First-principles data

Calculations on a surface O atom (bonded to 2 Ta, and to Si of the adsorbate; 1.8 Å below the adsorbate-free surface's top heavy atom) beside reacted SiMe3Cl (split into C3H9Si (on O) and Cl (with no bond to the surface)) on amorphous Ta<sub>2</sub>O<sub>5</sub> with a surface OH density of 4.7 nm⁻² (at a coverage of 0.79/nm²) with r²SCAN+rVV10 (remark: one small patch, and a learned potential made the glass; the surface is metastable, as it has a lower form; other products may be lower) yield a shortest O–Ta bond length of 2.07 angstrom, a longest O–Ta bond length of 2.18 angstrom and an O–Si bond length to the adsorbate of 1.70 angstrom.